[optPBE-vdW] Sn4AuNi2 (R-3m): ΔH_f = -0.19 eV atom⁻¹